With RPBE-D3//r2SCAN+rVV10, we obtain for ZnEt2 adsorbed on bare β-Si3N4(10-10) (molecular adsorption, coverage 0.76 nm⁻²) (remark: not checked against measurements; at best metastable, as a reacted form is lower in r2SCAN+rVV10) an energy of adsorption, negative when adsorption is favorable of -1.40 eV.

With ωB97M-V//r2SCAN+rVV10, we obtain for SiH2(NEt2)2 adsorbed on fluorinated bixbyite In2O3(111), with 3.4 bridging F per nm² (molecular adsorption, coverage 0.56 nm⁻²) (remark: not checked against measurements; at best metastable, as a reacted form is lower in r2SCAN+rVV10; a bond of the surface opens) an energy of adsorption, negative when adsorption is favorable of -1.93 eV.